ThCuAsO (P4/nmm), (100) surface, 7.9 Å film by r2SCAN => E_vac − E_CBM 2.98 eV
In3Ga2P3Sb2 (Cm), (010) surface, 8.4 Å film by r2SCAN+D4 => E_vac − E_CBM 3.87 eV
Hg₂Zn₂STe₃ (Cm), (010)-oriented surface, film 6.5 angstroms in thickness by PBEsol => E_vac − E_CBM 3.99 eV
B₃PAsSb (Cm), (010)-oriented surface, film 6.8 angstroms in thickness by LDA => E_vac − E_CBM 5.06 eV
Ag2Cr2SnS6 (C2/m), (110) surface, 10.3 Å film by PBEsol => E_vac − E_CBM 5.12 eV
SiTe (Cmc21), sheet, 3 layers by HISS+SOC => E_vac − E_CBM 3.72 eV
perovskite CaHfS₃, (100)-oriented surface, film 7.0 angstroms in thickness by PBEsol => E_vac − E_CBM 4.04 eV
Cs2PdH4 (P42/mnm), (100) surface, 9.2 Å film by PBEsol => E_vac − E_CBM 1.38 eV
Ga₃As₂Sb (P31m), (101̄0)-oriented surface, film 12.3 angstroms in thickness by HISS => E_vac − E_CBM 3.73 eV
BaV₂CoO₈ (P3̄), (101̄0)-oriented surface, film 13.4 angstroms in thickness by r2SCAN => E_vac − E_CBM 6.70 eV
Y₃Sc₂AlN₆ (C2/m), (010)-oriented surface, film 9.8 angstroms in thickness by HISS => E_vac − E_CBM 1.47 eV
RbNa₂H₃ (Immm), (100)-oriented surface, film 7.6 angstroms in thickness by HSE06 => E_vac − E_CBM 0.94 eV